Calculated properties

| crystal | space group | case | method | remark | result |
|---|---|---|---|---|---|
| ditantalum silicide | I4/mcm | Si self-interstitial, most stable open-site configuration found, dumbbells excluded | r²SCAN + dilute-defect thermodynamics with r²SCAN vibrations | not checked against measurements | log10 of the equilibrium defect concentration per lattice site at 400 °C in the stoichiometric crystal -38.4; lg cd at thermal equilibrium, 400 °C, +0.2 at.% Si off stoichiometry, cd per lattice site -27.5; lg cd at thermal equilibrium, 400 °C, +0.2 at.% Ta off stoichiometry, cd per lattice site -53.2 |
| Al3Zr4 | P6/mmm | Al self-interstitial, (Al-Al)_Al dumbbell interstitial, ~⟨112⟩ orientation | RPBE + dilute-defect thermodynamics with r²SCAN vibrations | not checked against measurements | log10 of the equilibrium defect concentration per lattice site at 400 °C in the stoichiometric crystal -27.7; lg cd at thermal equilibrium, 400 °C, +0.2 at.% Al off stoichiometry, cd per lattice site -23.7; lg cd at thermal equilibrium, 400 °C, +0.2 at.% Zr off stoichiometry, cd per lattice site -31.6 |
| CoSi2 | Fm-3m | interstitial Co, in an open site, not as a dumbbell, lowest such form found | PBEsol + dilute-defect thermodynamics with r²SCAN vibrations | not checked against measurements; the vibrations may not be converged with the k-points | log10 of the equilibrium defect concentration per lattice site at 400 °C in the stoichiometric crystal -6.0; lg cd at thermal equilibrium, 400 °C, +0.2 at.% Co off stoichiometry, cd per lattice site -2.5; lg cd at thermal equilibrium, 400 °C, +0.2 at.% Si off stoichiometry, cd per lattice site -8.6 |
| AlAu | P21/m | missing Au atom, 2-fold Wyckoff position on a mirror plane (site symmetry m), lowest form of this kind found, cell angle β of 92° | PBEsol + dilute-defect thermodynamics with r²SCAN vibrations | the same calculation in r2SCAN missed its lab check on diffusion in compounds | log10 of the equilibrium defect concentration per lattice site at 400 °C in the stoichiometric crystal -7.0; lg cd at thermal equilibrium, 400 °C, +0.2 at.% Al off stoichiometry, cd per lattice site -4.9; lg cd at thermal equilibrium, 400 °C, +0.2 at.% Au off stoichiometry, cd per lattice site -9.1 |
| Ni2Si | Pnma | Si on Ni's site, site of multiplicity 4 and symmetry .m., lowest such form found | PBEsol + dilute-defect thermodynamics with r²SCAN vibrations | not checked against measurements | log10 of the equilibrium defect concentration per lattice site at 400 °C in the stoichiometric crystal -16.1; lg cd at thermal equilibrium, 400 °C, +0.2 at.% Ni off stoichiometry, cd per lattice site -20.8; lg cd at thermal equilibrium, 400 °C, +0.2 at.% Si off stoichiometry, cd per lattice site -3.0 |
| RhSi | Pnma | Rh vacancy | RPBE + dilute-defect thermodynamics with r²SCAN vibrations | the same calculation in r2SCAN missed its lab check on diffusion in compounds | log10 of the equilibrium defect concentration per lattice site at 400 °C in the stoichiometric crystal -14.1; lg cd at thermal equilibrium, 400 °C, +0.2 at.% Rh off stoichiometry, cd per lattice site -23.0; lg cd at thermal equilibrium, 400 °C, +0.2 at.% Si off stoichiometry, cd per lattice site -6.3 |
| Mo3Al | Pm-3n | Al vacancy | PBEsol + dilute-defect thermodynamics with r²SCAN vibrations | the same calculation in r2SCAN missed its lab check on diffusion in compounds | log10 of the equilibrium defect concentration per lattice site at 400 °C in the stoichiometric crystal -23.2; lg cd at thermal equilibrium, 400 °C, +0.2 at.% Al off stoichiometry, cd per lattice site -28.1; lg cd at thermal equilibrium, 400 °C, +0.2 at.% Mo off stoichiometry, cd per lattice site -18.3 |
| trimolybdenum silicide | Pm-3n | Si substituting for Mo and paired with an Mo self-interstitial, minimum-energy arrangement from the configurations searched | r²SCAN + dilute-defect thermodynamics with r²SCAN vibrations | not checked against measurements | log10 of the equilibrium defect concentration per lattice site at 400 °C in the stoichiometric crystal -43.9; lg cd at thermal equilibrium, 400 °C, +0.2 at.% Mo off stoichiometry, cd per lattice site -51.4; lg cd at thermal equilibrium, 400 °C, +0.2 at.% Si off stoichiometry, cd per lattice site -36.5 |
| vanadium disilicide | P6222 | missing Si atom | RPBE + dilute-defect thermodynamics with r²SCAN vibrations | the same calculation in r2SCAN missed its lab check on diffusion in compounds | log10 of the equilibrium defect concentration per lattice site at 400 °C in the stoichiometric crystal -13.5; lg cd at thermal equilibrium, 400 °C, +0.2 at.% Si off stoichiometry, cd per lattice site -18.8; lg cd at thermal equilibrium, 400 °C, +0.2 at.% V off stoichiometry, cd per lattice site -9.8 |
| LiAl3 | Pm-3m | missing Li atom | RPBE + dilute-defect thermodynamics with r²SCAN vibrations | the same calculation in r2SCAN missed its lab check on diffusion in compounds | log10 of the equilibrium defect concentration per lattice site at 400 °C in the stoichiometric crystal -4.6; lg cd at thermal equilibrium, 400 °C, +0.2 at.% Al off stoichiometry, cd per lattice site -4.6; lg cd at thermal equilibrium, 400 °C, +0.2 at.% Li off stoichiometry, cd per lattice site -4.7 |
| lanthanum disilicide | I41/amd | Si self-interstitial, most stable open-site configuration found, dumbbells excluded | PBEsol + dilute-defect thermodynamics with r²SCAN vibrations | not checked against measurements | log10 of the equilibrium defect concentration per lattice site at 400 °C in the stoichiometric crystal -15.3; lg cd at thermal equilibrium, 400 °C, +0.2 at.% La off stoichiometry, cd per lattice site -20.5; lg cd at thermal equilibrium, 400 °C, +0.2 at.% Si off stoichiometry, cd per lattice site -13.5 |
| AlCu | C2/m | missing Al atom, multiplicity 2, point symmetry C_2h, lattice angle β = 125° | RPBE + dilute-defect thermodynamics with r²SCAN vibrations | the same calculation in r2SCAN missed its lab check on diffusion in compounds | log10 of the equilibrium defect concentration per lattice site at 400 °C in the stoichiometric crystal -6.8; lg cd at thermal equilibrium, 400 °C, +0.2 at.% Al off stoichiometry, cd per lattice site -7.1; lg cd at thermal equilibrium, 400 °C, +0.2 at.% Cu off stoichiometry, cd per lattice site -6.5 |
| nickel monosilicide | Pnma | Ni-on-Si antisite defect | r²SCAN + dilute-defect thermodynamics with r²SCAN vibrations | not checked against measurements | log10 of the equilibrium defect concentration per lattice site at 400 °C in the stoichiometric crystal -13.5; lg cd at thermal equilibrium, 400 °C, +0.2 at.% Ni off stoichiometry, cd per lattice site -2.7; lg cd at thermal equilibrium, 400 °C, +0.2 at.% Si off stoichiometry, cd per lattice site -26.0 |
| Al3Pd2 | P-3m1 | Pd self-interstitial, most stable open-site configuration found, dumbbells excluded | PBEsol + dilute-defect thermodynamics with r²SCAN vibrations | not checked against measurements | log10 of the equilibrium defect concentration per lattice site at 400 °C in the stoichiometric crystal -3.0; lg cd at thermal equilibrium, 400 °C, +0.2 at.% Al off stoichiometry, cd per lattice site -3.6; lg cd at thermal equilibrium, 400 °C, +0.2 at.% Pd off stoichiometry, cd per lattice site -2.4 |
| lutetium monosilicide | Cmcm | Lu self-interstitial, most stable open-site configuration found, dumbbells excluded | RPBE + dilute-defect thermodynamics with r²SCAN vibrations | not checked against measurements | log10 of the equilibrium defect concentration per lattice site at 400 °C in the stoichiometric crystal -48.3; lg cd at thermal equilibrium, 400 °C, +0.2 at.% Lu off stoichiometry, cd per lattice site -37.5; lg cd at thermal equilibrium, 400 °C, +0.2 at.% Si off stoichiometry, cd per lattice site -55.2 |
| Al3Ni5 | Cmmm | missing Al atom, site multiplicity 2, site symmetry mmm, a < b | r²SCAN + dilute-defect thermodynamics with r²SCAN vibrations | this method missed its lab check on diffusion in compounds | log10 of the equilibrium defect concentration per lattice site at 400 °C in the stoichiometric crystal -11.9; lg cd at thermal equilibrium, 400 °C, +0.2 at.% Al off stoichiometry, cd per lattice site -12.6; lg cd at thermal equilibrium, 400 °C, +0.2 at.% Ni off stoichiometry, cd per lattice site -11.1 |